First-principles data

We ran PBEsol on HSE06 geometries on a nearest-neighbor Zn_Si–V_Si pair in diamond cubic Si in Fd3̄m, cubic (charge -1, spin 1/2, about Cs symmetry, nucleus: Si with 3 Si at 2.36 to 2.39 Å and 1 Zn at 2.78 Å, with the most spin) (remark: the isotropic part lacks core polarization) and found that its isotropic part of the ²⁹Si hyperfine tensor is -196 MHz and its A_dip(²⁹Si) (A∥ = A_iso + 2A_dip) is -13.5 MHz.